r2SCAN gives YRu₄Sn₆ (I4̄2m) a mass density of 8.65 g/cm^3, a formation energy with respect to competing phases of -35 meV per atom, an energy of cohesion of 4.74 eV per atom and a DOS(EF) of 0.64 per eV per atom.
r2SCAN gives Mo₂CuAl₅ (P4/mmm) a mass density of 5.59 g/cm^3, an energy of cohesion of 4.45 eV per atom and a DOS(EF) of 0.10 per eV per atom.
r2SCAN predicts that CrRuP (Pnma) has a mass density of 7.63 g/cm^3, a formation energy with respect to competing phases of -143 meV per atom and an energy of cohesion of 5.02 eV per atom.
r2SCAN gives WMo7 (R-3m) a mass density of 11.33 g/cm^3, a formation energy with respect to competing phases of 1 meV per atom, an energy of cohesion of 5.92 eV per atom and a DOS(EF) of 0.49 per eV per atom.
r2SCAN predicts that lithium cyanide (Pnma) has a mass density of 1.04 g/cm^3, a formation energy with respect to competing phases of 311 meV per atom and an energy of cohesion of 4.98 eV per atom. In the lab, it shows a density of 1.0755 g/cm³ (orthorhombic).
r2SCAN gives SmNiGa₂ (Cmmm) a mass density of 7.86 g/cm^3, a formation energy with respect to competing phases of -25 meV per atom and a DOS(EF) of 0.51 per eV per atom.
r2SCAN+rVV10 gives Ca₂Cl₃F (C2/c) a mass density of 2.69 g/cm^3 and an energy of cohesion of 4.67 eV per atom.
r2SCAN+rVV10 gives Ca3P2 (C2/m) a mass density of 2.25 g/cm^3, a formation energy with respect to competing phases of -19 meV per atom and an energy of cohesion of 4.08 eV per atom. Measurements on Ca3P2 (trigonal, R3m) find a density of 2.51 g/cm³.
r2SCAN predicts that KCa₂₆O₂₇ (Fm3̄m) has a mass density of 3.34 g/cm^3, a formation energy with respect to competing phases of 30 meV per atom, an energy of cohesion of 5.55 eV per atom and a DOS(EF) of 0.25 per eV per atom.
r2SCAN predicts that Zr₅RuSb₃ (P6₃/mcm) has a mass density of 7.97 g/cm^3, a formation energy with respect to competing phases of 81 meV per atom, an energy of cohesion of 5.42 eV per atom and a DOS(EF) of 0.94 per eV per atom.
r2SCAN predicts that AgHgF4 (I4/mcm) has a mass density of 7.58 g/cm^3, a formation energy with respect to competing phases of -6 meV per atom and an energy of cohesion of 2.60 eV per atom.
r2SCAN+rVV10 predicts that Mg₂ZnAs₂ (P3m1) has a mass density of 4.42 g/cm^3, a formation energy with respect to competing phases of 5 meV per atom and an energy of cohesion of 2.89 eV per atom.
r2SCAN gives barium zinc oxysulfide (Cmcm) a mass density of 5.33 g/cm^3, a formation energy with respect to competing phases of -24 meV per atom and an energy of cohesion of 4.36 eV per atom.
r2SCAN gives Tl₃Cu₃Ta₂S₈ (C2) a mass density of 5.87 g/cm^3, a formation energy with respect to competing phases of -8 meV per atom and an energy of cohesion of 4.38 eV per atom.
r2SCAN predicts that La₂ZnO₄ (P4₂/ncm) has a mass density of 6.86 g/cm^3, a formation energy with respect to competing phases of 56 meV per atom and an energy of cohesion of 5.99 eV per atom.
r2SCAN gives UZr₂N₃ (P3̄m1) a mass density of 9.93 g/cm^3, a formation energy with respect to competing phases of -1 meV per atom, an energy of cohesion of 7.04 eV per atom and a DOS(EF) of 0.45 per eV per atom.
r2SCAN+rVV10 predicts that silver trifluoromethanesulfonate (R3̄) has a mass density of 3.43 g/cm^3, a formation energy with respect to competing phases of 127 meV per atom and an energy of cohesion of 4.15 eV per atom.
r2SCAN gives Sr₂ZnP₂ (Ibam) a mass density of 4.01 g/cm^3, a formation energy with respect to competing phases of -58 meV per atom and an energy of cohesion of 3.48 eV per atom.
r2SCAN predicts that Ca2HgN2 (I4/mmm) has a mass density of 6.00 g/cm^3, a formation energy with respect to competing phases of 44 meV per atom and an energy of cohesion of 3.52 eV per atom.
r2SCAN predicts that NiPtSi2 (P21/m) has a mass density of 9.51 g/cm^3, a formation energy with respect to competing phases of -7 meV per atom, an energy of cohesion of 5.51 eV per atom and a DOS(EF) of 0.34 per eV per atom.
r2SCAN+rVV10 predicts that BaPb₃O₄ (P6̄2c) has a mass density of 8.42 g/cm^3, a formation energy with respect to competing phases of -13 meV per atom and an energy of cohesion of 4.58 eV per atom.
r2SCAN predicts that SnMoO2 (C2/m) has a mass density of 6.99 g/cm^3.
r2SCAN+rVV10 gives Cu₂BeGeSe₄ (I4̄2m) a mass density of 5.43 g/cm^3, a formation energy with respect to competing phases of 35 meV per atom, an energy of cohesion of 3.80 eV per atom and a DOS(EF) of 0.01 per eV per atom.
PBEsol predicts that LaW₄O₁₂ (Im3̄m) has a mass density of 7.76 g/cm^3, a formation energy with respect to competing phases of -24 meV per atom and a DOS(EF) of 0.20 per eV per atom.